solid Mn(C14H23)2 (C14H23 has SMILES CC(C)c1cc(C(C)C)c(C(C)C)[cH-]1), crystal of discrete molecules packed in P-1, 1 f.u. in the primitive cell by rev-vdW-DF2 -> mean r(Mn–C) 2.121 Å, shortest H···H contact between neighboring molecules 2.28 Å, min. intermol. C-H dist. 2.90 Å, shortest C···C contact between neighboring molecules 3.71 Å
Mn(SiCl<sub>3</sub>)(CO)<sub>5</sub> crystal, molecular solid, space group: P21/c, formula units per primitive cell: 8 by rev-vdW-DF2 -> mean r(Mn–C) 1.841 Å, mean r(Mn–Si) 2.385 Å, min. intermol. O-C dist. 3.16 Å, min. intermol. Cl-C dist. 3.49 Å, shortest O···O contact between neighboring molecules 2.94 Å, min. intermol. Mn-Cl dist. 4.19 Å